Calculated properties

HSE06 hybrid DFT run on Rb2PdAsP (P21/m) (remark: doubtful: it includes the strain energy of another functional's geometry) finished: mixing energy relative to Rb2PdP2 and Rb2PdAs2 in the Cmcm structure = 7.602 meV atom⁻¹